DFT results

PbSnF4 (Aem2) / r²SCAN+rVV10 / density ρ 6.95 g/cm^3 / decomposition energy ΔEd (compound minus competing phases) -8 meV atom⁻¹ / atomization energy per atom 4.22 eV per atom [experiment: PbSnF4 (tetragonal, P4/nmm): density = 6.57 g/cm³ (X-ray density)]
Al3PS6 (R-3) / r²SCAN / density ρ 2.78 g/cm^3 / decomposition energy ΔEd (compound minus competing phases) 179 meV atom⁻¹ / atomization energy per atom 4.01 eV per atom
ClRe3Se4 (P-1) / r²SCAN+rVV10 / density ρ 8.49 g/cm^3 / decomposition energy ΔEd (compound minus competing phases) -35 meV atom⁻¹ / atomization energy per atom 5.09 eV per atom
NaPSn (P3m1) / r²SCAN+rVV10 / density ρ 3.77 g/cm^3 / decomposition energy ΔEd (compound minus competing phases) 8 meV atom⁻¹ / atomization energy per atom 3.10 eV per atom